crystal  symmetry  system  theory  valence band maximum below the vacuum level [eV]
monoclinic MgMn2(PO4)2  P21/c  (100) face  r2SCAN+U  6.84
monoclinic AgGaTeSe  Cc  (010) face  DFT (r2SCAN)  5.60
tetragonal Li2MgGeTe4  I-4  (100) face  r2SCAN+rVV10  5.47
orthorhombic BaCl2  Pnma  (011) face  r2SCAN+rVV10  7.32